Computed values

In3NaP2Te2 (space group P-4m2), (001) biaxial strain, ε∥ = -3%, ε⊥ = 0 by CHGNet 0.3.0+D3(BJ) (machine-learned potential) → strain-induced change in total energy 11.33 meV/atom, mean biaxial stress (tension positive) -2.042 GPa
WBi6O12 (space group R-3), strained +1.5% in shear between [1-100] and [11-20] by r²SCAN → strain-induced change in total energy 0.308 meV/atom, shear stress 0.421 GPa
SnCoMnTi (space group F-43m), (001) biaxial strain, ε∥ = +3%, ε⊥ = 0 by LAK → strain-induced change in total energy 31.72 meV/atom, mean biaxial stress (tension positive) 11.21 GPa
Cd2ZnC3N6 (space group C2/m), biaxial ε∥ = +1%, (010) plane by optPBE-vdW → strain-induced change in total energy 1.504 meV/atom, mean biaxial stress (tension positive) 1.971 GPa
Pt2Ti2S3Se5 (space group Pm), +2.25% [001] uniaxial strain, lateral dimensions fixed by r2SCAN+D3(BJ) → strain-induced change in total energy 0.862 meV/atom, longitudinal stress in uniaxial tension (+) or compression (−) 0.615 GPa
Ag5MgSr (space group I-4m2), +1.5% [001] uniaxial strain, lateral dimensions fixed by PET-OMAD-S (machine-learned potential) → strain-induced change in total energy 1.667 meV/atom, longitudinal stress in uniaxial tension (+) or compression (−) 1.726 GPa
OsCsF6 (space group R-3), +1.5% strain applied along the [1-100] axis by PET-OMat-S (machine-learned potential) → strain-induced change in total energy 0.844 meV/atom, longitudinal stress in uniaxial tension (+) or compression (−) 0.413 GPa
BiTlMgCl6 (space group P312), biaxial ε∥ = -2.4%, (11-20) plane by PET-OMat-S (machine-learned potential) → strain-induced change in total energy 2.460 meV/atom, mean biaxial stress (tension positive) -0.510 GPa
PtCaAs2O8 (space group C2/m), biaxial ε∥ = +1%, (001) plane by PET-MAD-S 1.6 (machine-learned potential) → strain-induced change in total energy 0.999 meV/atom, mean biaxial stress (tension positive) 1.253 GPa
CoSrF6 (space group R-3m), +0.75% strain applied along the [1-100] axis by GGA-PBEsol (remark: doubtful) → strain-induced change in total energy 0.120 meV/atom, longitudinal stress in uniaxial tension (+) or compression (−) 0.345 GPa
ZnTe (space group F-43m), +2.4% uniaxial strain along [110] by Stillinger-Weber (force field) → strain-induced change in total energy 3.001 meV/atom, longitudinal stress in uniaxial tension (+) or compression (−) 1.482 GPa
Al3P2Sb (space group I-4m2), biaxial ε∥ = +1%, (001) plane by PET-OMat-S (machine-learned potential) → strain-induced change in total energy 1.451 meV/atom, mean biaxial stress (tension positive) 0.946 GPa
Ac2YTl3Te6 (space group C2/m), +1% biaxial strain in the (010) plane by MACE-MPA-0 (machine-learned potential) → strain-induced change in total energy 1.308 meV/atom, mean biaxial stress (tension positive) 0.531 GPa
CaK2Cl4 (space group C2/m), biaxial ε∥ = +1%, (010) plane by DFT-LDA → strain-induced change in total energy 0.522 meV/atom, mean biaxial stress (tension positive) 0.414 GPa
ZnHg2CdS4 (space group Cm), -1.5% strain applied along the [100] axis by PET-OMat-S (machine-learned potential) → strain-induced change in total energy 1.247 meV/atom, longitudinal stress in uniaxial tension (+) or compression (−) -1.061 GPa
AlPt3 (space group Pm-3m), biaxial ε∥ = +0.8%, (110) plane by CHGNet 0.3.0 (machine-learned potential) → strain-induced change in total energy 0.862 meV/atom, mean biaxial stress (tension positive) 1.300 GPa
stannite Cu2CdSnSe4 (space group I-42m), +4.5% uniaxial strain along [001] by BLYP+D3 → strain-induced change in total energy 4.238 meV/atom, longitudinal stress in uniaxial tension (+) or compression (−) 1.399 GPa
AlSCl (space group P3m1), +0.5% strain applied along the [1-100] axis by PET-OMAD-S+D3(BJ) (machine-learned potential) → strain-induced change in total energy 0.129 meV/atom, longitudinal stress in uniaxial tension (+) or compression (−) 0.386 GPa
In2SeS (space group Cm), -2% uniaxial strain along [010] by r2SCAN+D3(BJ) → strain-induced change in total energy 1.859 meV/atom, longitudinal stress in uniaxial tension (+) or compression (−) -1.175 GPa
CdHgSTe (space group R3m), -1.2% biaxial strain in the (10-10) plane by MACE-MPA-0 (machine-learned potential) → strain-induced change in total energy 1.746 meV/atom, mean biaxial stress (tension positive) -0.734 GPa
BeTe (space group F-43m), -1.2% biaxial strain in the (110) plane by r²SCAN → strain-induced change in total energy 2.875 meV/atom, mean biaxial stress (tension positive) -1.697 GPa
ZnHg2Cd2S5 (space group R3m), biaxial ε∥ = +1.5%, (0001) plane by GGA-PBEsol → strain-induced change in total energy 3.257 meV/atom, mean biaxial stress (tension positive) 1.454 GPa
InAlGaB2N5 (space group Cm), (001) biaxial strain, ε∥ = -2.4%, ε⊥ = 0 by r²SCAN → strain-induced change in total energy 19.25 meV/atom, mean biaxial stress (tension positive) -14.35 GPa
TaFePtPd (space group I-4m2), -1% biaxial strain in the (001) plane by EAM (force field) (remark: doubtful: it relaxed to a cell whose proportions differ from the given one's by over 8%) → strain-induced change in total energy 0.931 meV/atom, mean biaxial stress (tension positive) -1.052 GPa
PbSn2Si5 (space group P-42m), -1.5% strain applied along the [001] axis by r2SCAN+SOC → strain-induced change in total energy 1.468 meV/atom, longitudinal stress in uniaxial tension (+) or compression (−) -1.190 GPa
BiBa2KO5 (space group Immm), (010) biaxial strain, ε∥ = -3%, ε⊥ = 0 by MACE-MPA-0 (machine-learned potential) → strain-induced change in total energy 20.34 meV/atom, mean biaxial stress (tension positive) -5.830 GPa
L12 Co3Ti (space group Pm-3m), biaxial ε∥ = +1.2%, (110) plane by PET-OMat-S (machine-learned potential) → strain-induced change in total energy 3.549 meV/atom, mean biaxial stress (tension positive) 4.068 GPa
WMo2Se2Te4 (space group P-6m2), -1.5% biaxial strain in the (0001) plane by rVV10 → strain-induced change in total energy 5.675 meV/atom, mean biaxial stress (tension positive) -2.443 GPa
rhombohedral NbKO3, (11-20) biaxial strain, ε∥ = +2%, ε⊥ = 0 by AM05 → strain-induced change in total energy 7.248 meV/atom, mean biaxial stress (tension positive) 4.602 GPa
CsAuSe3 (space group C2/c), +3.6% shear strain between [001] and [010] by r²SCAN → strain-induced change in total energy 0.498 meV/atom, shear stress 0.136 GPa
Cd3SnSe4 (space group I-42m), +2% uniaxial strain along [100] by r2SCAN+D3(BJ) → strain-induced change in total energy 0.598 meV/atom, longitudinal stress in uniaxial tension (+) or compression (−) 0.326 GPa
Rb4ClBr3 (space group Pm-3m), +2.4% uniaxial strain along [110] by BEEF-vdW → strain-induced change in total energy 0.914 meV/atom, longitudinal stress in uniaxial tension (+) or compression (−) 0.319 GPa